r²SCAN gives the (11-20) face of YCo(CN)6 (yttrium hexacyanocobaltate) (P63/mmc) (terminated by 2 C over 2 N and YCoC2N2) a surface energy of 0.8 J/m².